[HSE06-D3(BJ)//r²SCAN+rVV10 with a ωB97M-V cluster correction] α-cristobalite SiO2(101) with 4.9 single silanols per nm², reaction O-H* + GeCl4 + NH3 → O-GeCl3* + NH3·HCl (first ligand exchange), 1.63 nm² cell (remark: r2SCAN+rVV10 missed its lab check on barriers): ΔE‡ relative to the adsorbed reactants = 0.19 eV, energy of the transition state with respect to the infinitely separated reactants = -1.01 eV, reverse barrier from the adsorbed products = 0.78 eV